Simulation summary

Q: What does r2SCAN+rVV10 give for the reaction La-O + HBr → La-Br + H-O of one molecule with one La-O bond in amorphous La2Si2O7 (at one 2.64 Å bond picked as typical, with the attacked La bonded to 8 O, and the leaving O to 1 Si and 3 La at angles of 94°, 98° and 113° to the bond, in the product) (remark: a learned potential made the glass; other bonds change too; the molecule falls apart with no barrier; the attacked bond doesn't fully break)?
A: The Bader charge of the attacked La is 2.20 e, the Bader charge of the leaving O is -1.52 e, the Bader charge of the molecule's Br is -0.67 e and the Bader charge of the transferred H is 0.66 e.

Task: estimate the r2SCAN+rVV10 result for the reaction La-O + H2 → La-H + H-O of one molecule with one La-O bond in vitreous LaAlO3 (saddle-point configuration, typical La–O bond 2.5 Å, attacked La with 8 O, leaving O bonded to 1 Al and 3 La, angles to the bond 92°, 98° and 104°) (remark: a learned potential made the glass; other bonds change too; leaves out any barrier to the bond's final parting).
Answer: Bader charge of the attacked La 2.13 e, Bader charge of the leaving O -1.47 e, Bader charge of the molecule's attacking H -0.64 e and Bader charge of the transferred H 0.61 e